Simulation summary

According to r2SCAN, Li₄IClBr₂ [I-4] has an electron band mass of 0.45 m_e.
At the r2SCAN level, WCrSi₂C₄ [P3m1] (on the lattice of WMoSi2C4) shows an average distance from each atom to its closest neighbor of 1.935 Å and a mean Cr-site bond distance (CN = 4) of 1.988 Å.
According to PBEsol, HgZn4S4Se [R3m] has a ΔHf of -0.7 eV atom⁻¹.
At the MACE-MPA-0 (machine-learned potential) level, chalcopyrite AgGaS₂ (-4.5% biaxial strain in the (001) plane) shows an energy difference ΔE with respect to the unstrained lattice of 17.13 meV per atom and an average in-plane stress (σxx + σyy)/2 (tensile > 0) of -2.812 GPa.
At the PET-OMat-S (machine-learned potential) level, Ti₂NiH₂ [I4/mmm] shows a ΔHf of -0.4 eV atom⁻¹.
At the PBEsol level, AuGaSe₂ [P4₂/m] shows a stiffness matrix element C13 of 6.00 GPa, a stiffness matrix element C33 of 50.64 GPa, a stiffness matrix element C44 of 3.55 GPa, a Poisson's ratio (Voigt–Reuss–Hill average) of 0.256, a vL (polycrystal) of 1.672 km s⁻¹ and a polycrystalline transverse sound velocity of 0.957 km s⁻¹.
At the HSE06 level, IrO2 [P42/mnm] (+2.25% shear strain between [100] and [001]) shows a min. optical phonon freq. at Γ (imag. as negative) of 190.7 cm⁻¹.
At the PET-MAD-S 1.6 (machine-learned potential) level, Ta₅MoPt₂ [P-4m2] shows a polycrystalline transverse sound velocity of 1.828 km s⁻¹ and an elastic-constant Debye temperature TD of 239.5 K.